Simulation summary

Q: What does DFT-PBE give for La₂ScAlO₆ (P4/mmm) (at a pressure of 2 GPa)?
A: The conduction-band effective mass is 0.64 m_e.

Task: estimate the DFT-r2SCAN result for Zr6TiGeO16 (C2) (-3.6% biaxial strain in the (001) plane) (remark: doubtful).
Answer: conduction-band effective mass 9.15 m_e

Q: What does DFT-PBEsol give for InNbC2 (P63mc) (+2.4% biaxial strain in the (11-20) plane) (remark: doubtful)?
A: The conduction-band effective mass is 0.68 m_e.

Task: estimate the DFT-PBEsol result for ScTaO4 (P-4m2) (remark: doubtful).
Answer: conduction-band effective mass 0.65 m_e

Q: What does DFT-PBE give for a 2D sheet of WMo₂S₆?
A: The conduction-band effective mass is 0.41 m_e.

Q: What does DFT-PBE give for Sr₂ZrTiO₆ (Pmna) (remark: doubtful)?
A: The conduction-band effective mass is 0.81 m_e.

Q: What does DFT-PBEsol give for In₂BAlN₄ (I4̄) (under biaxial strain of +1% in the (001) plane)?
A: The conduction-band effective mass is 0.20 m_e.

Task: estimate the LDA+U result for Ta₂Mo₂O₁₁ (R3̄m).
Answer: conduction-band effective mass 0.66 m_e

Q: What does PBE+D3(BJ) give for InGaAl₂O₆ (R3) (under biaxial strain of -2.4% in the (0001) plane)?
A: The conduction-band effective mass is 0.32 m_e.

Q: What does DFT-PBE give for a sheet of GeSb2Se2Te2 (+0.75% biaxial strain in its plane)?
A: The conduction-band effective mass is 0.13 m_e.

Q: What does rVV10 give for InB₂N₂P (Cm)?
A: The conduction-band effective mass is 0.38 m_e.

Q: What does rev-vdW-DF2 give for H12CuSnN2O6 (P-1) (-3% biaxial strain in the (100) plane) (remark: doubtful)?
A: The conduction-band effective mass is 3.24 m_e.